Simulation summary

PET-OMAD-S (machine-learned potential) predicts that LaYW2N6 in Amm2 has an enthalpy of formation of -0.96 eV atom⁻¹.
rVV10 gives Ti2SSeTe2 in Pm an enthalpy of formation of -0.97 eV atom⁻¹.